At the r²SCAN level, CrV3S6 (P1, No. 1) shows a saturation magnetization of 0.61 T and a spin polarization at the Fermi level of 100 %.